Simulation summary

monoclinic Ga₂In₃PAs₄ (space group Cm, No. 8), (010) slab, d_slab = 8.3 Å; PBEsol; electron affinity χ: 3.94 eV
triclinic CdZnHgSSe₂ (space group P1, No. 1); PBEsol (remark: doubtful: it relaxed to a cell whose proportions differ from the given one's by over 8%); bulk modulus B_0: 59 GPa
Hf2Zn (space group I4/mmm), Ti substituting for Hf, 1 in 18; r2SCAN; density of states N(E) averaged over approximately E_F ± 0.4 eV: 0.644 states/eV per atom
monoclinic Ag₄AuPd (space group C2/m, No. 12), (100) slab, d_slab = 8.5 Å; r2SCAN+SOC; work function φ: 4.08 eV
Nb2WSi2 (space group P4/mbm); MS-PBEl (remark: doubtful: it includes the strain energy of another functional's geometry); ΔH_f: -0.46 eV atom⁻¹
tetragonal CoSc₂Mg (space group P4/mmm, No. 123), (110) slab, d_slab = 4.4 Å; PBEsol; density of states N(E) averaged over approximately E_F ± 0.2 eV: 1.121 states/eV per atom; max. atomic spin moment m_s: 0.000 μB
monoclinic W₃Si₅C₈ (space group Pm, No. 6), neutral vacant C site (site 8 of 8), periodic cell with 64 atoms; r2SCAN; density of states N(E) averaged over approximately E_F ± 0.4 eV: 0.320 states/eV per atom
Ga₄In₂Te₅Se, neutral vacant Te site (site 5 of 5) in a sheet, periodic cell with 36 atoms; HSE06; calculated widest gap in the density of states around E_F: 1.896 eV; calculated electronic gap between occupied and empty levels: 1.896 eV
cubic InPt₇ (space group Fm3̄m, No. 225), Pb substituting for In, 1 of 4 replaced; PBEsol; substitution energy: 1.29 eV
trigonal Pt₆Ca₂Si₃ (space group P31m, No. 157), neutral Si-on-Pt antisite (10-fold site), periodic cell with 33 atoms; HSE06; density of states N(E) averaged over approximately E_F ± 0.4 eV: 0.332 states/eV per atom
tetragonal Ru₂Al₂Cu (space group P4/m, No. 83); r2SCAN; volume: 13.2 Å3/atom
Cd3Zn3S4Te2 (space group Cm); r2SCAN; unit-cell edge length a: 15.35 angstrom; unit-cell edge length b: 4.142 angstrom; lattice constant c: 9.924 angstrom
monoclinic zinc tungsten oxide, Re substituting for W, 1 of 4 replaced; PBEsol; total spin magnetic moment of the cell: 1 μB
monoclinic Bi₃Te₂Se₂ (space group C2/m, No. 12), (001) slab, d_slab = 14.8 Å; rVV10; work function φ: 4.21 eV
monoclinic Zn₄CdMgO₆ (space group Pm, No. 6), neutral vacant O site (site 6 of 6), periodic cell with 24 atoms; HSE06; calculated widest gap in the density of states around E_F: 2.065 eV; calculated electronic gap between occupied and empty levels: 2.065 eV
monoclinic Bi₂Ge₂O₇ (space group C2/m, No. 12), (110) slab, d_slab = 17.0 Å; HSE06; average nearest-neighbor distance: 1.823 angstrom; slab thickness d between the centres of the outermost atoms: 15.84 angstrom; min. internuclear distance: 1.700 angstrom
triclinic As₂OS₂ (space group P1, No. 1), 2D sheet, 1L nanosheet; HSE06+D3; CBM effective mass: 0.92 mₑ
BaAg2SnSe3Te (space group P1), Hg substituting for Ag (site 1 of 2), 1 in 8; LDA (remark: doubtful: it includes the strain energy of another functional's geometry); substitution energy: 0.12 eV
monoclinic sodium tellurate(IV) (space group P2₁/c, No. 14), P substituting for O (site 3 of 3), 1 of 24 replaced; HSE06; calculated widest gap in the density of states around E_F: 2.165 eV; calculated electronic gap between occupied and empty levels: 1.652 eV; total spin magnetic moment of the cell: 1 μB; max. atomic spin moment m_s: 0.484 μB
tetragonal Ru₂MoHf₃ (space group P4/mmm, No. 123), (110) slab, d_slab = 11.4 Å; MS-B86bl; density of states N(E) averaged over approximately E_F ± 0.2 eV: 0.928 states/eV per atom
Zn₂HgS₃, thin film exposing the (112̄0) face, approximately 8 Å thick, indexed in the ordered unit cell, with Se on the outermost S sites; HSEsol; ionization energy: 6.45 eV
Ta3W2Mo (space group Cmmm); PET-OMAD-S (machine-learned potential); volume: 16.5 Å3/atom
monoclinic SnCdCu₂SSe₃ (space group Cm, No. 8), Te substituting for Se (site 2 of 2), 1 of 12 replaced; PBEsol; calculated widest gap in the density of states around E_F: 0.278 eV; calculated electronic gap between occupied and empty levels: 0.035 eV
Zn₃HfMg₂, thin film exposing the (101) face, around 12 Å thick, {310} surface in the parent cubic setting; r2SCAN-L; calculated energy gap: 0.00 eV
orthorhombic Ir₂FeCr (space group Pmm2, No. 25), Mn substituting for Cr, 1 of 8 replaced; r2SCAN (remark: doubtful); unit-cell edge length a: 2.784 angstrom; unit-cell edge length b: 4.270 angstrom; lattice constant c: 4.520 angstrom; mean dopant–neighbour distance over the 12 closest atoms: 2.680 angstrom; relative variation of the volume per atom: 7.784 %
monoclinic AlAgSr₂ (space group P2₁/m, No. 11), (010) slab, d_slab = 9.3 Å; r2SCAN; work function φ: 2.82 eV
KAuO2 (space group Cmcm), (100) surface, 6.5 Å film; WC; ionization energy: 3.67 eV
orthorhombic MoV₃ (space group Cmcm, No. 63), (001) slab, d_slab = 6.4 Å; PET-OMat-S (machine-learned potential); γ_surf: 2.49 J/m^2
trigonal Zn₃HgS₂Se₂ (space group P3m1, No. 156), neutral vacant S site (site 2 of 4), periodic cell with 48 atoms; HSE06; calculated widest gap in the density of states around E_F: 0.915 eV; calculated electronic gap between occupied and empty levels: 0.915 eV
AlB2-type TiB2 (space group P6/mmm), Ir substituting for Ti, 1 in 8; HSE06 (remark: doubtful: it includes the strain energy of another functional's geometry); substitution energy: 4.96 eV
orthorhombic RuTi₃ (space group Cmcm, No. 63), Ni substituting for Ru, 1 of 8 replaced; LDA; density of states N(E) averaged over approximately E_F ± 0.4 eV: 1.068 states/eV per atom
monoclinic Al₂In₄Sr₃ (space group C2/m, No. 12), (010) slab, d_slab = 9.7 Å; vdW-DF (remark: doubtful: it includes the strain energy of another functional's geometry); γ_surf: 0.67 J/m^2